Simulation summary

Crystal, System, Functional, Remark, Result
bilayer of GaSe-type Ga2SeTe (Se-Ga-Ga-Te from the bottom) with its upper layer shifted 5/6 of the cell's long diagonal from AbbA AccA stacking, "sites lettered from the bottom, anions in capitals, AbbA BaaB is at 1/3", r²SCAN+rVV10, not checked against measurements, relative energy with respect to AbbA BaaB stacking 47.31 meV per unit cell; vertical distance between the nearest atomic planes of adjacent layers 3.825 Å; electrostatic potential jump from the vacuum below to the vacuum above 702.2 mV
bilayer of GaSe-type In2SSe (S-In-In-Se from the bottom) on InSe in AbbA AccA stacking, "stacking listed bottom to top, anions in uppercase, layers strained to a common in-plane lattice constant", r²SCAN+rVV10, not checked against measurements, relative energy with respect to AbbA BaaB stacking 88.12 meV per unit cell; vertical distance between the nearest atomic planes of adjacent layers 3.828 Å; electrostatic potential jump from the vacuum below to the vacuum above 190.3 mV
a bilayer of GaSe-type GaInS2 (S-Ga-In-S from the bottom) on GaSe midway between AbbA BaaB and AbbA CbbC stacking, "sites lettered from the bottom, anions in capitals, strained to a common lattice", DFT (LDA), not checked against measurements, relative energy with respect to AbbA BaaB stacking 14.71 meV per unit cell; vertical distance between the nearest atomic planes of adjacent layers 3.164 Å; electrostatic potential jump from the vacuum below to the vacuum above -383.2 mV
antiparallel bilayer of GaSe-type InTe with its upper layer shifted 7/12 of the cell's long diagonal from AbbA AccA stacking, "sites lettered from the bottom, anions in capitals, AbbA BaaB is at 1/3", r²SCAN+rVV10, not checked against measurements, relative energy with respect to AbbA BaaB stacking 12.76 meV per unit cell; vertical distance between the nearest atomic planes of adjacent layers 3.456 Å
an antiparallel bilayer of GaSe-type AlTe midway between AbbA BaaB and AbbA CbbC stacking, "sites lettered from the bottom, anions in capitals", optB86b-vdW, not checked against measurements; sensitive to the choice of valence shells, relative energy with respect to AbbA BaaB stacking 17.72 meV per unit cell; vertical distance between the nearest atomic planes of adjacent layers 3.618 Å